| formula | system | theory | remark | result |
|---|---|---|---|---|
| clean copper (111) surface | bis(ethylcyclopentadienyl)ruthenium adsorbed on a full inhibitor layer of p-toluidine (bound by toluidine → C7H8N* + ½ H2; 4.0 per nm²), 1.48 nm² surface unit cell, gas-phase pressure of 10 Pa | transition-state theory on rev-vdW-DF2//r²SCAN+rVV10 | not checked against measurements; with estimated vibrations | log10 θ_eq of the intact molecule at 250 °C, neglecting reactions -9.8 |
| amorphous HfO2 with 6.7 OH per nm² | tetraisopropoxohafnium adsorbed on a full inhibitor layer of bis(dimethylamino)dimethylsilane (bound by SiMe2(NMe2)2 + H* → SiC4H12N* + C2H7N; 1.7 per nm²), less one molecule per cell,, 1.19 nm² cell, gas at 10 Pa | transition-state theory on rev-vdW-DF2//r²SCAN+rVV10 | not checked against measurements; crowded by its periodic images; one patch of a glass that a learned potential made; with estimated vibrations | log10 θ_eq of the intact molecule at 250 °C, neglecting reactions -5.6 |
| clean molybdenum (110) surface | Mo(CO)6 adsorbed on a full inhibitor layer of acetic acid (bound by AcOH → C2H3O* + O* + ½ H2; 3.9 per nm²), 1.54 nm² surface unit cell, gas-phase pressure of 10 Pa | transition-state theory on r²SCAN+rVV10 | not checked against measurements; with estimated vibrations | log10 θ_eq of the intact molecule at 250 °C, neglecting reactions -7.8 |
| amorphous SiO₂ with 4.1×10¹⁴ OH/cm² | tris(methylcyclopentadienyl)yttrium adsorbed, 1.45 nm² surface unit cell, gas-phase pressure of 10 Pa | transition-state theory on HSE06-D3(BJ)//r²SCAN+rVV10 | not checked against measurements; one patch of a glass that a learned potential made; the slab has a lower form | log10 θ_eq of the intact molecule at 250 °C, neglecting reactions -2.8 |
| hydroxylated rutile SnO2(110), with 4.7 terminal OH and 4.7 bridging OH per nm² | bis(ethylcyclopentadienyl)ruthenium adsorbed on a full inhibitor layer of (dimethylamino)trimethylsilane (bound by SiMe3(NMe2) + H* → SiC3H9* + C2H7N; 2.3 per nm²), less one molecule per cell,, 1.29 nm² cell, gas at 10 Pa | transition-state theory on HSE06-D3(BJ)//r²SCAN+rVV10 | not checked against measurements; sensitive to the slab's thickness; with estimated vibrations | log10 θ_eq of the intact molecule at 250 °C, neglecting reactions -5.4 |
| wurtzite-type CoO(0001) surface with a bridging OH coverage of 5.7 nm⁻² (model of the native oxide of Co) | MoCl5 adsorbed on a full inhibitor layer of butylphosphonic acid (bound by BuPO3H2 → PC4H10O3* + H*; 2.8 per nm²), less one molecule per cell,, 1.40 nm² surface unit cell, gas-phase pressure of 10 Pa | transition-state theory on HSE06-D3(BJ)//r²SCAN+rVV10 | not checked against measurements; its electronic state is in doubt; with estimated vibrations | log10 θ_eq of the intact molecule at 400 °C, neglecting reactions -0.7 |
| clean platinum (111) surface | tricarbonyl(trimethylenemethane)ruthenium adsorbed on a full inhibitor layer of pyridine (bound by pyridine → C5H4N* + ½ H2; 4.2 per nm²), 1.67 nm² surface unit cell, gas-phase pressure of 10 Pa | transition-state theory on r²SCAN+rVV10 | not checked against measurements; with estimated vibrations | log10 θ_eq of the intact molecule at 250 °C, neglecting reactions -9.6 |
| amorphous Al₂O₃ with no terminating surface groups | tricarbonyl(trimethylenemethane)ruthenium adsorbed on a full inhibitor layer of (dimethylamino)trimethylsilane (bound by SiMe3(NMe2) → SiC4H12N* + CH3*; 0.9 per nm²), 1.11 nm² surface unit cell, gas-phase pressure of 10 Pa | transition-state theory on rev-vdW-DF2//r²SCAN+rVV10 | not checked against measurements; one patch of a glass that a learned potential made; with estimated vibrations | log10 θ_eq of the intact molecule at 250 °C, neglecting reactions -6.8 |
| clean tungsten (110) surface | tetrakis(dimethylamido)hafnium adsorbed on a full inhibitor layer of imidazole (bound by imidazole → C3H3N2* + ½ H2; 6.1 per nm²), less one molecule per cell,, 1.48 nm² surface unit cell, gas-phase pressure of 10 Pa | transition-state theory on optB88-vdW//r²SCAN+rVV10 | not checked against measurements; the inhibitors move aside, over an unknown barrier; with estimated vibrations | log10 θ_eq of the intact molecule at 250 °C, neglecting reactions -3.8 |
| clean (100)-oriented TiN surface | tricarbonyl(1,3-cyclohexadiene)ruthenium adsorbed on a full inhibitor layer of aniline (bound by aniline → C6H6N* + ½ H2; 4.5 per nm²), 1.78 nm² surface unit cell, gas-phase pressure of 10 Pa | transition-state theory on r²SCAN+rVV10 | not checked against measurements; with estimated vibrations | log10 θ_eq of the intact molecule at 250 °C, neglecting reactions -10.1 |
| bare c-TaN(100) (distorted) | pentakis(dimethylamido)tantalum adsorbed on a full inhibitor layer of aniline (bound by aniline → C6H6N* + ½ H2; 3.9 per nm²), less one molecule per cell,, 1.54 nm² surface unit cell, gas-phase pressure of 10 Pa | transition-state theory on optB88-vdW//r²SCAN+rVV10 | not checked against measurements; its electronic state is in doubt; the ideal slab's distortion is peculiar to this cell; with estimated vibrations | log10 θ_eq of the intact molecule at 250 °C, neglecting reactions -4.2 |
| amorphous MoO₃ with 4.1 × 10¹⁴ OH/cm² (model of Mo native oxide) | HfCl4 adsorbed on a full inhibitor layer of ethanol (bound by EtOH + OH* → C2H5O* + H2O; 3.4 per nm²), less one molecule per cell,, 1.46 nm² surface unit cell, gas-phase pressure of 10 Pa | transition-state theory on rev-vdW-DF2//r²SCAN+rVV10 | not checked against measurements; one patch of a glass that a learned potential made; with estimated vibrations | log10 θ_eq of the intact molecule at 250 °C, neglecting reactions -0.8 |
| Si(100)-(2×1), with one Cl on each dimer atom | tricarbonyl(trimethylenemethane)ruthenium adsorbed, 1.18 nm² cell, gas at 10 Pa | transition-state theory on ωB97M-V//r²SCAN+rVV10 | not checked against measurements | log10 θ_eq of the intact molecule at 250 °C, neglecting reactions -9.8 |
| bare Ru(0001) | tricarbonyl(trimethylenemethane)ruthenium adsorbed on a full inhibitor layer of octylphosphonic acid (bound by OctPO3H2 → PC8H18O3* + ½ H2; 5.7 per nm²), less one molecule per cell,, 1.57 nm² cell, gas at 10 Pa | transition-state theory on rev-vdW-DF2//r²SCAN+rVV10 | not checked against measurements; the reference layer relaxed to a lower form; with estimated vibrations | log10 θ_eq of the intact molecule at 250 °C, neglecting reactions -9.2 |
| clean cobalt (0001) surface | tricarbonyl(trimethylenemethane)ruthenium adsorbed on a full inhibitor layer of butanal (bound by butanal → C4H7O* + ½ H2; 6.1 per nm²), less one molecule per cell,, 1.47 nm² surface unit cell, gas-phase pressure of 10 Pa | transition-state theory on r²SCAN+rVV10 | not checked against measurements; the reference layer relaxed to a lower form; with estimated vibrations | log10 θ_eq of the intact molecule at 250 °C, neglecting reactions -10.8 |
| bare C54 TiSi₂(001) surface | H2 adsorbed on a full inhibitor layer of 3-hexyne (bound by hexyne → C6H9* + H*; 2.6 per nm²), 1.57 nm² surface unit cell, gas-phase pressure of 10 Pa | transition-state theory on rev-vdW-DF2//r²SCAN+rVV10 | r2SCAN+rVV10 missed its lab check on layers' densities and losses; the slab has a lower form | log10 θ_eq of the intact molecule at 250 °C, neglecting reactions -10.1 |
| hydrogen-terminated 4H-SiC(0001) surface with one H bonded to each topmost Si | (1-ethyl-1,4-cyclohexadiene)(ethylbenzene)ruthenium adsorbed, 0.98 nm² surface unit cell, gas-phase pressure of 10 Pa | transition-state theory on rev-vdW-DF2//r²SCAN+rVV10 | not checked against measurements; crowded by its periodic images; on the hexagonally stacked one of this polytype's two terraces | log10 θ_eq of the intact molecule at 250 °C, neglecting reactions -7.8 |
| W native oxide, modeled as a-WO₃ with 4.1 OH/nm² | HfCl4 adsorbed on a full inhibitor layer of trimethoxy(propyl)silane (bound by Si(nPr)(OMe)3 + H* → SiC5H13O2* + CH4O; 2.0 per nm²), 1.46 nm² surface unit cell, gas-phase pressure of 10 Pa | transition-state theory on rev-vdW-DF2//r²SCAN+rVV10 | not checked against measurements; one patch of a glass that a learned potential made; with estimated vibrations | log10 θ_eq of the intact molecule at 250 °C, neglecting reactions -7.4 |
| amorphous Si3N4 with 4.3 NH2 and 4.3 NH per nm², carrying the product of Ru(PhEt)(Et-chd) → Ru(PhEt)* + Et-chd | H2 adsorbed, 1.16 nm² surface unit cell, gas-phase pressure of 10 Pa | transition-state theory on HSE06-D3(BJ)//r²SCAN+rVV10 | not checked against measurements; includes a rearrangement of the surface; one patch of a glass that a learned potential made; the precursor's own reaction is doubtful; the reference surface relaxed to a lower form; the slab has a lower form | log10 θ_eq of the intact molecule at 250 °C, neglecting reactions -6.2 |
| Si₀.₅Ge₀.₅(100) surface with each dimer's Si bearing OH and its Ge bearing H, on alternate sides of the dimer row | MoF6 adsorbed, 1.22 nm² surface unit cell, gas-phase pressure of 10 Pa | transition-state theory on r²SCAN+rVV10 | not checked against measurements; an electron probably moves on adsorption; one random arrangement of the alloy | log10 θ_eq of the intact molecule at 250 °C, neglecting reactions -2.5 |
| hydroxylated monoclinic ZrO2(-111), with 4.5 bridging OH per nm², carrying the product of O-H* + Mo(NtBu)2(NMe2)2 → O-Mo(NtBu)2(NMe2)* + HNMe2 | H2 adsorbed, 1.33 nm² surface unit cell, gas-phase pressure of 10 Pa | transition-state theory on HSE06-D3(BJ)//r²SCAN+rVV10 | not checked against measurements | log10 θ_eq of the intact molecule at 250 °C, neglecting reactions -7.5 |
| (3 OH + 1 H₂O) per 4 top Ga atoms on GaN(0001) | bis(ethylcyclopentadienyl)ruthenium adsorbed, 1.05 nm² surface unit cell, gas-phase pressure of 10 Pa | transition-state theory on HSE06-D3(BJ)//r²SCAN+rVV10 | not checked against measurements; the polar slab has an unscreened field; the slab has a lower form | log10 θ_eq of the intact molecule at 250 °C, neglecting reactions -6.4 |